Simulation summary

crystal	system	theory	remark	result
reaction Rh(EtCp)(cod)* → Rh(cyclo[CH2CH2CHCHCH2CHCHCH])(EtCp)* + H* on Rh(211)	cod: 1,5-cyclooctadiene	harmonic transition-state theory on RPBE//rev-vdW-DF2	-	log10 of the reactive uptake coefficient per gas-surface collision at T = 300 °C -11.3
formation of 2 O* from surface-bound O2 on the (211) facet of Ir with CH2CHCH2 already adsorbed at an areal density of 1.8 nm⁻²	1.09 nm² cell	harmonic transition-state theory on rev-vdW-DF2	this method missed its lab check on clean surfaces' barriers; any barrier to entering the layer is left out; no saddle was found on the path	decadic logarithm of the reactive sticking coefficient at 300 °C in the absence of blocking by the layer 0.0
Ta(CH3)3Cl2* → Ta(CH3)3Cl* + Cl* over Al-terminated Al3Ta(110) in the presence of 7.2 CH3 per nm²	1.4 nm² cell	harmonic transition-state theory on RPBE//rev-vdW-DF2	the layer has a lower arrangement that the search missed; only an estimate, as no saddle converged; may be too fast, as any rise to the separated fragments isn't counted	decadic logarithm of the reactive sticking coefficient at 300 °C in the absence of blocking by the layer -32.9
reaction Ru(dmpd)2* → Ru(CH3C(CH2)CC(CH2)CH3)(dmpd)* + H* on Ru(10-11)	dmpd: 2,4-dimethylpentadienyl	harmonic transition-state theory on RPBE//rev-vdW-DF2	the barrier may be far too high, as the path may not begin at the reactant's lowest pose	log10 of the reactive uptake coefficient per gas-surface collision at T = 300 °C -17.6
reaction Mo(CH2CHCH2)Cp(CO)2* → Mo(CH2CHCH2)Cp(CO)* + CO* on Mo(110) precovered with 9.1 CO per nm²	1.75 nm² cell	harmonic transition-state theory on rev-vdW-DF2	this method missed its lab check on clean surfaces' barriers; any barrier to entering the layer is left out; may be too fast, as any rise to the separated fragments isn't counted	decadic logarithm of the reactive sticking coefficient at 300 °C in the absence of blocking by the layer 0.0
SiH3Cl* → SiH2Cl* + H* on Cl-precovered Ni/Si-terminated NiSi(111) (6.9 Cl/nm²)	1.16 nm² cell	harmonic transition-state theory on r²SCAN+rVV10//rev-vdW-DF2	the same calculation in rev-vdW-DF2 missed its lab check on clean surfaces' barriers; any barrier to entering the layer is left out	decadic logarithm of the reactive sticking coefficient at 300 °C in the absence of blocking by the layer -5.3
surface step Ti(C6H6)2* → Ti(C6H6)* + C6H6* on Si-terminated C54-TiSi2(111) with a preadsorbed H coverage of 13.2 nm⁻²	1.82 nm² cell	harmonic transition-state theory on RPBE//rev-vdW-DF2	the layer has a lower arrangement that the search missed; the surface itself rearranges; counts from the reactant's rearranged layer; the search may have missed a lower arrangement of the layer; may include a further rebuilding of the surface; any barrier to entering the layer is left out; DFT didn't follow the whole path; the saddle is mainly another motion than the bond's breaking; may be too fast, as any rise to the separated fragments isn't counted	decadic logarithm of the reactive sticking coefficient at 300 °C in the absence of blocking by the layer -19.3
dissociation of adsorbed Al(CH3CH(CH2)CH3)2(EtCp) into Al(CH3CH(CH2)CH3)(EtCp) and CH3CH(CH2)CH3, both adsorbed, on Al-terminated NiAl(100)	-	harmonic transition-state theory on RPBE//rev-vdW-DF2	no saddle was found on the path	log10 of the reactive uptake coefficient per gas-surface collision at T = 300 °C -2.9
reaction Ru(dmbd)(CO)3* → Ru(CO)3* + dmbd* on Al-terminated RuAl(100) precovered with 22.3 Ru per nm²	1.61 nm² cell, dmbd: 2,3-dimethylbutadiene	harmonic transition-state theory on RPBE//rev-vdW-DF2	the surface itself rearranges; may include the slab's own magnetism; the layer rearranges into a higher form than its reference, and a lower one may exist; the search may have missed a lower arrangement of the layer; no saddle was found on the path; may be too fast, as any rise to the separated fragments isn't counted	log10 of the reactive uptake coefficient per gas-surface collision at T = 300 °C 0.0
MoO2Br2* → MoO2Br* + Br* over Si-terminated Mo3Si(110) in the presence of 3.7 N(CH3)2 per nm²	1.35 nm² cell	harmonic transition-state theory on optB88-vdW//rev-vdW-DF2	the same calculation in rev-vdW-DF2 missed its lab check on clean surfaces' barriers; the barrier may be too high, as the path starts above the reactants' lowest state; the layer rearranges into a higher form than its reference, and a lower one may exist; the search may have missed a lower arrangement of the layer; may be too fast, as any rise to the separated fragments isn't counted	decadic logarithm of the reactive sticking coefficient at 300 °C in the absence of blocking by the layer 0.0
dissociation of adsorbed ScI3 into adsorbed ScI2 and I on Al/Sc-terminated Al3Sc(111) at a preadsorbed Sc coverage of 10.3 nm⁻²	1.16 nm² cell	harmonic transition-state theory on RPBE//rev-vdW-DF2	the saddle has no imaginary mode on a rigid slab; may include the slab's own magnetism; may be too fast, as any rise to the separated fragments isn't counted	log10 of the reactive uptake coefficient per gas-surface collision at T = 300 °C 0.0